Simulation summary

gas-to-solid reaction forming one W(s) from WOCl₄(g) and 1/2 CH₃CH(CH₃)OH(g), with 3/2 CO(g) and 4 HCl(g) as by-products by ωB97M(2) with measured sublimation enthalpies (remark: the same calculation in ωB97M-V missed its lab check) -> reaction enthalpy at 298 K 3.24 eV
reaction 7/3 Ti(C6H6)2(g) + 7 SiH2Cl2(g) → TiSi2(s) + 4/3 TiCl3(g) + 7/3 C6H6(g) + 5 SiCl2(g) + 7 C2H2(g) + 7 H2(g) by ωB97M(2) with measured sublimation enthalpies and rev-vdW-DF2's formation energy of the solid (remark: the same calculation in ωB97M-V missed its lab check) -> reaction enthalpy at 298 K 20.50 eV
reaction Ir(hfac)(CO)2(g) + 8 O3(g) + 5/2 H2(g) → Ir(s) + 5 CO2(g) + 2 CO(g) + 8 O2(g) + 6 HF(g), hfac: hexafluoroacetylacetonate by ωB97M-V with measured sublimation enthalpies (remark: this method missed its lab check) -> reaction enthalpy at 298 K -34.65 eV